First-principles data

Compound  Case  Functional  Remark  ΔE$_{tot}$ w.r.t. the polar polymorph [meV per 5-atom cell]
an α-In2Se3-type monolayer of Ga2Se3  in a form with sixfold metals and the middle anion off-centre, on its own relaxed lattice  DFT (LDA)  not checked against measurements; the gap closes away from the polar form, so it's sensitive to the k-mesh  105.20
an α-In2Se3-type monolayer of In2Se3  at +2% biaxial strain, in a form with sixfold metals and the middle anion off-centre, on the polar form's lattice  DFT-r2SCAN  not checked against measurements  101.47
α-In$_2$Se$_3$-type monolayer of Ga$_2$SSe$_2$ (S-Ga-Se-Ga-Se from the bottom)  the polar form is the one with its fourfold metal below, in a form that is polar, but stacked as AbBaC, on the polar form's lattice  r2SCAN+rVV10  not checked against measurements  2.40
Ga$_2$S$_3$ (monolayer, structure type α-In$_2$Se$_3$)  at -1% biaxial strain, in a form with sixfold metals and the middle anion off-centre, on the polar form's lattice  DFT-PBEsol  not checked against measurements  117.88